the (1 1 0) tetragonal Hf4TiZn5 surface (P4/mmm) (9.1 Å film) was studied in r²SCAN+SOC (remark: doubtful: it includes the strain energy of another functional's geometry), where its surface energy equals 1.97 J/m². The (311) surface of PtAg3 (Pm-3m) (3.6 Å film) was studied in optB88-vdW (remark: doubtful: it includes the strain energy of another functional's geometry), where its surface energy equals 1.45 J/m². Within PET-OMAD-S (machine-learned potential), the (0 0 1) monoclinic CdAs2 surface (P21/c) (8.2 Å film) is found to have a surface energy of 0.38 J/m². the (0 0 1) monoclinic ScSe2 surface (C2/m) (20.9 Å film) was studied in BLYP (remark: doubtful: it includes the strain energy of another functional's geometry), where its surface energy equals 0.16 J/m².